First-principles data

| Formula | Symmetry | System | Theory | Remark | Result |
|---|---|---|---|---|---|
| Pb$_{2}$TeO$_{5}$ | C2/c | - | G0W0 from r2SCAN | - | quasi-particle gap from single-shot GW 3.79 eV |
| MnSn$_{15}$O$_{32}$ (111) | Fmmm | - | r²SCAN | - | surface energy γ 1.75 J/m^2 |
| Hf$_{8}$Ti$_{15}$TaO$_{48}$ | Cm | - | r²SCAN | - | density 6.19 g/cm³; formation energy with respect to competing phases 44 meV/atom; cohesion energy 7.12 eV atom⁻¹ |
| InSbTe$_{4}$ | C2/m | - | r2SCAN+rVV10 | - | minimum site-exchange energy of two unlike atoms 0.09 eV |
| ordered Zr$_{0.5}$Ti$_{0.5}$O$_{2}$ | P2$_{1}$2$_{1}$2 | interstitial Al | r2SCAN, against HSE06's band edges | - | ionization energy of the deepest defect level, measured from the nearer band edge 0.67 eV |
| Mg$_{2}$GaAsN$_{4}$ | Pmn2$_{1}$ | - | HSE06 | - | heat of formation -0.54 eV atom⁻¹ |
| Ti$_{4}$BN$_{2}$ | C2/m | neutral N vacancy | r²SCAN | - | net moment change per monovacancy (ΔM$_{vac}$) 0.00 μ_B |
| barium metatantalate | Pbam | - | r²SCAN | no self-trapped carrier was found | stabilization energy due to electron self-trapping 0.00 eV |
| Ba$_{2}$Cu$_{2}$Ga (0001) | R$\bar{3}$m | - | r²SCAN | - | ΔE$_{ads}$ of undissociated H$_{2}$ at the r²SCAN level -0.11 eV |
| potassium aluminum molybdate | P$\bar{3}$m1 | - | HSE06 | - | computed energy gap 5.40 eV |
| ordered MgSe$_{0.5}$S$_{0.5}$ | P$\bar{4}$m2 | - | r2SCANh | - | volume per atom 24.4 A^3/atom |
| Ba$_{2}$Ni$_{3}$N$_{2}$ | Aea2 | - | r²SCAN | the magnetic order is undecided | magnetic moment 0.17 μB per atom |